Ga2Al2NSb3 (Cm)
functional: DFT (PBEsol)
remark: without LO-TO splitting
top zone-centre optical mode: 521 1/cm